First-principles data

According to r2SCAN, Cl on C's site next to Si on C's site in 4H-SiC (P63mc) (4H polytype, charge +2, Cs symmetry, atom: the defect's Si, with 4 Si as neighbours) has an on-site force constant (stiffest axis, with all other atoms held) of 32.0 eV/Å², an on-site force constant (middle axis, with all other atoms held) of 29.3 eV/Å² and an on-site force constant (softest axis, with all other atoms held) of 23.2 eV/Å².
According to r2SCAN, a Ti_Hf-H_i pair in ferroelectric orthorhombic HfO2 (charge +2, C1 symmetry, atom: the defect's H, with 1 O, 1 Ti and 1 Hf as neighbours) has an on-site force constant (stiffest axis, with all other atoms held) of 44.0 eV/Å², an on-site force constant (middle axis, with all other atoms held) of 3.38 eV/Å², an on-site force constant (softest axis, with all other atoms held) of 2.13 eV/Å² and a harmonic zero-point energy with H less that with D of 91 meV.
According to r2SCAN, a C_Al-La_Al pair in alpha-Al2O3 (R-3c) (charge +1, C1 symmetry, atom: the defect's C, with 3 O as neighbours) has an on-site force constant (stiffest axis, with all other atoms held) of 70.7 eV/Å², an on-site force constant (middle axis, with all other atoms held) of 66.9 eV/Å² and an on-site force constant (softest axis, with all other atoms held) of 22.8 eV/Å².
According to r2SCAN, a Be_Ga-Ca_Ga pair in beta-Ga2O3 (C2/m) (charge -1, at a 4-fold site of Ga and a 6-fold site of Ga, C1 symmetry, atom: the defect's Be, with 4 O as neighbours) has an on-site force constant (stiffest axis, with all other atoms held) of 14.4 eV/Å², an on-site force constant (middle axis, with all other atoms held) of 12.9 eV/Å² and an on-site force constant (softest axis, with all other atoms held) of 8.85 eV/Å².
According to r2SCAN, a C_P-Va_P pair in InP (charge 0, C1 symmetry, atom: the defect's C, with 4 In as neighbours) has an on-site force constant (stiffest axis, with all other atoms held) of 13.4 eV/Å², an on-site force constant (middle axis, with all other atoms held) of 11.8 eV/Å² and an on-site force constant (softest axis, with all other atoms held) of 9.63 eV/Å².
According to r2SCAN, a Ge_La-O_i pair in A-type La2O3 (charge -1, C1 but nearly Cs symmetry, atom: the defect's O, with 1 Ge, 3 La and 7 O as neighbours) (remark: the structure may be metastable in r2SCAN; the structure changed as it relaxed) has an on-site force constant (stiffest axis, with all other atoms held) of 30.5 eV/Å², an on-site force constant (middle axis, with all other atoms held) of 8.16 eV/Å² and an on-site force constant (softest axis, with all other atoms held) of 6.47 eV/Å².
According to r2SCAN, the B_i defect in cubic BN (charge +1, D2d symmetry, atom: the defect's B, with 2 N and 1 B as neighbours) has an on-site force constant (stiffest axis, with all other atoms held) of 70.7 eV/Å², an on-site force constant (middle axis, with all other atoms held) of 48.0 eV/Å² and an on-site force constant (softest axis, with all other atoms held) of 15.8 eV/Å².